Calculated properties

At the r²SCAN+rVV10 on rev-vdW-DF2 geometries level, an ordered monolayer of the phosphonic acid C4H11O3P (R-PO(OH)2 → RPO3H* + ½ H2, R = butyl) on pristine ZrN(100) (surface density 3.18 molecules per nm², 1 in each cell) (remark: not checked against measurements) shows a reaction energy per molecule (from the uncoated surface and the gas, negative if favourable) of -4.48 eV and a work function of the uncoated surface of 2.28 eV.
According to TASK on r²SCAN geometries, bulk Ge (Fd-3m) containing Cd_Ge defects at a site fraction of 0.781% (3.4×10²⁰ cm⁻³) (periodically doped with neutral impurities, r2SCAN cell parameters from before doping, excluding SOC, CB edge read at the L point) (remark: not checked against measurements) has a shift of the valence band edge on doping (aligned at the host's cores) of 0.216 eV, a spectral weight kept by the valence band edge of 75 %, a share of the valence band edge on Cd of 5.8 %, a shift of the conduction band edge on doping (aligned at the host's cores) of 0.037 eV, a spectral weight kept by the conduction band edge of 96 % and a share of the conduction band edge on Cd of 0.2 %.